Relaxed structures from a DFT study of CO adsorbed on Ir(100)

They can include metastable forms and reference structures, such as a clean host or a free molecule. Learned potentials proposed many of the starting structures, and made any amorphous part.

A slab (CIr80O), relaxed in rev-vdW-DF2 with the first 48 atoms held:
82
Lattice="10.9144 0 0 0 10.9144 0 0 0 25" pbc="T T F"
Ir 0 0 6
Ir 2.729 0 6
Ir 5.457 0 6
Ir 8.186 0 6
Ir 0 2.729 6
Ir 2.729 2.729 6
Ir 5.457 2.729 6
Ir 8.186 2.729 6
Ir 0 5.457 6
Ir 2.729 5.457 6
Ir 5.457 5.457 6
Ir 8.186 5.457 6
Ir 0 8.186 6
Ir 2.729 8.186 6
Ir 5.457 8.186 6
Ir 8.186 8.186 6
Ir 1.364 1.364 7.929
Ir 4.093 1.364 7.929
Ir 6.822 1.364 7.929
Ir 9.55 1.364 7.929
Ir 1.364 4.093 7.929
Ir 4.093 4.093 7.929
Ir 6.822 4.093 7.929
Ir 9.55 4.093 7.929
Ir 1.364 6.822 7.929
Ir 4.093 6.822 7.929
Ir 6.822 6.822 7.929
Ir 9.55 6.822 7.929
Ir 1.364 9.55 7.929
Ir 4.093 9.55 7.929
Ir 6.822 9.55 7.929
Ir 9.55 9.55 7.929
Ir 0 0 9.859
Ir 2.729 0 9.859
Ir 5.457 0 9.859
Ir 8.186 0 9.859
Ir 0 2.729 9.859
Ir 2.729 2.729 9.859
Ir 5.457 2.729 9.859
Ir 8.186 2.729 9.859
Ir 0 5.457 9.859
Ir 2.729 5.457 9.859
Ir 5.457 5.457 9.859
Ir 8.186 5.457 9.859
Ir 0 8.186 9.859
Ir 2.729 8.186 9.859
Ir 5.457 8.186 9.859
Ir 8.186 8.186 9.859
Ir 1.369 1.365 11.817
Ir 4.097 1.369 11.831
Ir 6.817 1.369 11.831
Ir 9.545 1.365 11.817
Ir 1.369 4.093 11.817
Ir 4.097 4.089 11.831
Ir 6.817 4.089 11.831
Ir 9.545 4.093 11.817
Ir 1.363 6.823 11.815
Ir 4.093 6.817 11.817
Ir 6.821 6.817 11.817
Ir 9.551 6.823 11.815
Ir 1.363 9.549 11.815
Ir 9.551 9.549 11.815
Ir 4.093 9.555 11.817
Ir 6.821 9.555 11.817
Ir 0 0.002 13.638
Ir 0 2.729 13.634
Ir 2.705 2.729 13.641
Ir 8.209 2.729 13.641
Ir 0 5.456 13.638
Ir 2.723 5.462 13.639
Ir 5.457 5.481 13.641
Ir 8.191 5.462 13.639
Ir 0 8.186 13.636
Ir 2.73 8.186 13.638
Ir 5.457 8.186 13.634
Ir 8.184 8.186 13.638
Ir 2.723 10.909 13.639
Ir 5.457 10.891 13.641
Ir 8.191 10.909 13.639
Ir 5.457 2.728 13.796
C 5.446 2.734 15.657
O 5.439 2.737 16.812

A slab (CIr80O), relaxed in rev-vdW-DF2 with the first 48 atoms held:
82
Lattice="10.9144 0 0 0 10.9144 0 0 0 25" pbc="T T F"
Ir 0 0 6
Ir 2.729 0 6
Ir 5.457 0 6
Ir 8.186 0 6
Ir 0 2.729 6
Ir 2.729 2.729 6
Ir 5.457 2.729 6
Ir 8.186 2.729 6
Ir 0 5.457 6
Ir 2.729 5.457 6
Ir 5.457 5.457 6
Ir 8.186 5.457 6
Ir 0 8.186 6
Ir 2.729 8.186 6
Ir 5.457 8.186 6
Ir 8.186 8.186 6
Ir 1.364 1.364 7.929
Ir 4.093 1.364 7.929
Ir 6.822 1.364 7.929
Ir 9.55 1.364 7.929
Ir 1.364 4.093 7.929
Ir 4.093 4.093 7.929
Ir 6.822 4.093 7.929
Ir 9.55 4.093 7.929
Ir 1.364 6.822 7.929
Ir 4.093 6.822 7.929
Ir 6.822 6.822 7.929
Ir 9.55 6.822 7.929
Ir 1.364 9.55 7.929
Ir 4.093 9.55 7.929
Ir 6.822 9.55 7.929
Ir 9.55 9.55 7.929
Ir 0 0 9.859
Ir 2.729 0 9.859
Ir 5.457 0 9.859
Ir 8.186 0 9.859
Ir 0 2.729 9.859
Ir 2.729 2.729 9.859
Ir 5.457 2.729 9.859
Ir 8.186 2.729 9.859
Ir 0 5.457 9.859
Ir 2.729 5.457 9.859
Ir 5.457 5.457 9.859
Ir 8.186 5.457 9.859
Ir 0 8.186 9.859
Ir 2.729 8.186 9.859
Ir 5.457 8.186 9.859
Ir 8.186 8.186 9.859
Ir 1.364 1.357 11.82
Ir 4.095 1.365 11.825
Ir 6.822 1.367 11.822
Ir 9.549 1.365 11.825
Ir 1.364 4.1 11.82
Ir 4.095 4.093 11.824
Ir 6.822 4.09 11.822
Ir 9.548 4.093 11.825
Ir 1.364 6.823 11.813
Ir 4.096 6.82 11.815
Ir 6.822 6.821 11.818
Ir 9.547 6.82 11.815
Ir 1.364 9.548 11.813
Ir 4.096 9.552 11.815
Ir 6.822 9.55 11.818
Ir 9.547 9.552 11.815
Ir 5.461 2.729 13.647
Ir 8.182 2.729 13.647
Ir 2.733 5.478 13.64
Ir 5.458 5.458 13.639
Ir 8.185 5.458 13.639
Ir 10.91 5.478 13.64
Ir -0.001 8.186 13.636
Ir 2.729 8.186 13.636
Ir 5.455 8.186 13.638
Ir 8.188 8.186 13.638
Ir 2.733 10.894 13.639
Ir 5.458 10.913 13.639
Ir 8.185 10.913 13.639
Ir 10.91 10.894 13.639
Ir 0.012 2.728 13.699
Ir 2.717 2.728 13.698
C 1.364 2.72 15.257
O 1.365 2.714 16.431
